Calculated properties

r²SCAN+rVV10 gives CuMg2GaSe4 (I-42m) a ΔEf of -0.97 eV atom⁻¹. r²SCAN+rVV10 gives Ce2FeRu3 (R-3m) a ΔEf of -0.26 eV atom⁻¹. DFT (r2SCAN) predicts that ScSbO₃ (Pmmn) has a ΔEf of -2.32 eV atom⁻¹. DFT (r2SCAN) predicts that Sr₃SeO₆ (R3̄) has a ΔEf of -2.29 eV atom⁻¹.